Calculations on the (010) surface of YRuSi [Pnma] (t_film = 8.6 Å) with PBEsol yield a work function of 3.75 eV.